## TiCu$_{2}$Sb (titanium copper antimonide) in P4/mmm, #123
PBEsol results
electrical resistivity at 300 K: 17 uOhm cm